First-principles data

intermetallic AuHgPb8 (C222), on the lattice of AuHgSn8 by DFT (PBEsol) (remark: doubtful) -> density of states at the Fermi level 0.332 states/eV per atom
intermetallic CaGa2 (P6/mmm) by WC -> density of states at the Fermi level 0.427 states/eV per atom, mean Fermi velocity 7.251 10⁵ m/s
Mg7La (P4/mmm), -2% biaxial strain in the (001) plane by DFT-LDA (remark: doubtful) -> density of states at the Fermi level 0.545 states/eV per atom
yttrium hafnium carbide (YHfC2) (R-3m), on the lattice of YNbC2 by DFT (PBEsol) -> density of states at the Fermi level 0.429 states/eV per atom, mean Fermi velocity 6.445 10⁵ m/s
intermetallic TaIrAl2 (I-4m2), -2.4% uniaxial strain along [110] by revTPSS -> density of states at the Fermi level 0.549 states/eV per atom, mean Fermi velocity 3.603 10⁵ m/s
intermetallic Ti3Zn (Pm-3m), on the lattice of Ti3Au by r2SCAN meta-GGA (remark: doubtful) -> density of states at the Fermi level 1.124 states/eV per atom
AsGaInSb (R3m) by DFT (PBEsol) -> density of states at the Fermi level 0.099 states/eV per atom
lead cadmium oxide (PbCdO2) (P4/mmm) by rVV10 -> density of states at the Fermi level 0.096 states/eV per atom
vanadium selenide (VSe2) (P-3m1), on the lattice of HfSe2 by DFT-LDA -> density of states at the Fermi level 0.690 states/eV per atom, mean Fermi velocity 1.494 10⁵ m/s, spin polarisation near the Fermi level 78.97 %, largest spin moment on one atom 1.151 μB
NiBN2 (P-6m2) by r2SCAN meta-GGA -> density of states at the Fermi level 0.386 states/eV per atom
intermetallic NiCuAl (P3m1), +1.2% biaxial strain in the (10-10) plane by DFT (PBEsol) -> density of states at the Fermi level 0.505 states/eV per atom, mean Fermi velocity 5.208 10⁵ m/s, energy relative to the unstrained cell 2.584 meV/atom, mean in-plane stress, positive in tension 2.843 GPa
cobalt silicide (CoSi) (Fm-3m) by DFT (PBEsol) -> density of states at the Fermi level 0.660 states/eV per atom, mean Fermi velocity 4.680 10⁵ m/s, energy relative to the Pmmn structure 553.0 meV/atom
potassium lanthanum ruthenium oxide (KLaRuO4) (I4mm) by DFT (PBE) -> density of states at the Fermi level 0.618 states/eV per atom
tetragonal As2BaNi2, at 16 GPa by r2SCAN meta-GGA -> density of states at the Fermi level 0.496 states/eV per atom
ordered Sn0.25Si0.25Ge0.5 (P3m1) by DFT-LDA -> density of states at the Fermi level 0.090 states/eV per atom
intermetallic TiV (Cmmm) by LDA+SOC -> density of states at the Fermi level 2.179 states/eV per atom, mean Fermi velocity 2.869 10⁵ m/s
tungsten ruthenium aluminum silicide (W3Ru3AlSi2) (P-62m) by PW91 -> density of states at the Fermi level 0.706 states/eV per atom
Pt, +2.4% biaxial strain in the (111) plane by PBE+SOC -> density of states at the Fermi level 1.509 states/eV per atom, mean Fermi velocity 4.038 10⁵ m/s
rhenium molybdenum oxide (ReMoO6), isolated sheet by DFT (PBE) -> density of states at the Fermi level 0.205 states/eV per atom
intermetallic HgPb2Sn (Cm), at 6 GPa by DFT (PBEsol) -> density of states at the Fermi level 0.456 states/eV per atom, mean Fermi velocity 11.13 10⁵ m/s
layered LiO2Ti by WC -> density of states at the Fermi level 0.376 states/eV per atom, mean Fermi velocity 4.532 10⁵ m/s
niobium chromium nitride (Nb3CrN4) (Imm2), at 12 GPa by r2SCAN meta-GGA -> density of states at the Fermi level 0.328 states/eV per atom
BaO2SSn (P4/mmm), at 10 GPa by DFT (PBE) -> density of states at the Fermi level 0.075 states/eV per atom
ruthenium oxide (RuO2) (P42/mnm) by DFT (PBE) -> density of states at the Fermi level 0.566 states/eV per atom
CGe3Si4 (P-43m), -1.5% uniaxial strain along [111] by DFT (PBE) -> density of states at the Fermi level 0.061 states/eV per atom, energy relative to the unstrained cell 2.444 meV/atom, uniaxial stress, positive in tension -2.721 GPa
bcc Fe (Im-3m) by DFT-LDA -> density of states at the Fermi level 1.024 states/eV per atom, mean Fermi velocity 4.268 10⁵ m/s, spin polarisation near the Fermi level 32.86 %, shear modulus (Hill average) 118.5 GPa, Young's modulus (Hill average) 307.5 GPa, elastic constant C11 361.8 GPa [experiment: shear modulus 81.6 GPa (bcc), Young's modulus 206 GPa (commercially pure), C11 237 GPa (bcc, 250 K)]
intermetallic LuAuSn (P63mc), at 4.5 GPa by DFT (PBEsol) -> density of states at the Fermi level 0.150 states/eV per atom
hexagonal Ag2O (P-3m1), -1% uniaxial strain along [11-20] by DFT (PBE) -> density of states at the Fermi level 0.702 states/eV per atom, mean Fermi velocity 3.471 10⁵ m/s, energy relative to the unstrained cell 0.259 meV/atom, uniaxial stress, positive in tension -0.453 GPa
intermetallic TiTa (Cmmm), -0.5% biaxial strain in the (010) plane by DFT (PBE) -> density of states at the Fermi level 1.861 states/eV per atom, mean Fermi velocity 3.409 10⁵ m/s, energy relative to the unstrained cell 0.625 meV/atom, mean in-plane stress, positive in tension -0.974 GPa
titanium molybdenum nitride (TiMo3N4) (P-6m2) by r2SCAN meta-GGA -> density of states at the Fermi level 0.440 states/eV per atom
TaC (F-43m) by DFT (PBEsol) -> density of states at the Fermi level 0.356 states/eV per atom, mean Fermi velocity 7.022 10⁵ m/s
nickel silicide (NiSi) (P63/mmc) by DFT (PBEsol) -> density of states at the Fermi level 0.469 states/eV per atom, mean Fermi velocity 7.169 10⁵ m/s, energy relative to the Pnma structure 549.2 meV/atom